With r²SCAN, we obtain for La3Pt6Zn2 (Im-3m) a volume of 20.7 Å³ per atom.